Simulation summary

compound & space group & method & result \\
\hline
Y$_4$HfN$_5$ & I4 & r2SCAN & B$_0$ 181 GPa \\
C$_6$H$_{12}$CaCoO$_{12}$ & C2/c & r²SCAN+U+rVV10 shifted to the HSE06 gap & optical absorption edge at 1 μm⁻¹ (direct transitions only) 5.41 eV; calculated excess of the optical onset over the energy gap 0.49 eV; optical absorption edge at 10 μm⁻¹ (direct transitions only) 6.73 eV; direct absorption coefficient at 589 nm 0.00 per μm; limiting efficiency of a 0.5-micrometre-thick solar cell based on the direct absorption spectrum 0.0 % \\
ZrNiP & P$\bar{6}$m2 & r2SCAN & shear elastic modulus 103 GPa; Young modulus 260 GPa; Poisson ratio 0.26; density 6.80 g/cm³; bulk modulus B 180 GPa; universal anisotropy index A^U 0.12 \\
RbInBr3 & P-3 & r²SCAN+rVV10 & occupied Br 4p band centre relative to the VBM -1.49 eV \\
YNi$_6$Ge$_4$ & P$\bar{6}$m2 & r2SCAN & unscreened Drude plasma frequency ħω_p 3.17 eV; lowest principal unscreened plasma frequency 2.93 eV; energy of the lowest plasmon mode 17.98 eV; solar energy absorption of an opaque layer 45 %; fraction of daylight transmitted by a 10-nm-thick film 28 %; hyperbolic window width 0.00 eV \\
ZrCo$_4$Ag & F$\bar{4}$3m & r2SCAN & mean Bader atomic volume of zirconium 13.1 Å^3; mean Bader atomic volume of cobalt 12.7 Å^3; mean Bader atomic volume of silver 16.9 Å^3 \\
RbCu2HfCl8 & P-1 & r²SCAN+U+rVV10 & mean Bader atomic volume of rubidium 28.3 Å^3; mean Bader atomic volume of copper 13.5 Å^3; mean Bader atomic volume of hafnium 11.4 Å^3; mean Bader atomic volume of chlorine 29.8 Å^3 \\
ScMnRhPt & F$\bar{4}$3m & r2SCAN & saturation magnetisation μ_0M_s 0.90 T; P(E$_F$) 39 % \\
VWCo$_6$ & P$\bar{6}$m2 & r2SCAN & mean ε2 over 800–2500 nm (interband only, no Drude term) 47 \\
Cu$_2$Fe$_3$P$_6$TeO$_{24}$ & P1 & r²SCAN+U & energy above the ground-state hull 60 meV atom⁻¹; density 3.63 g/cm³; ΔH$_f$ (incl. SOC) -1.975 eV atom⁻¹ \\
Bi2SiO5 & Pnma & r²SCAN shifted to the HSE06 gap & long-wavelength refractive index 2.12; electronic contribution to the dielectric constant 4.48; refractive index at a wavelength of 589 nm 2.18; birefringence Δn at long wavelengths 0.079; optical anisotropy Δn (589 nm) 0.089; reciprocal dispersive power 25 \\
Zr3Ir4Ge2Si2 & Immm & r2SCAN & mean Bader atomic volume of zirconium 13.6 Å^3; mean Bader atomic volume of iridium 20.1 Å^3; mean Bader atomic volume of germanium 18.3 Å^3; mean Bader atomic volume of silicon 10.2 Å^3 \\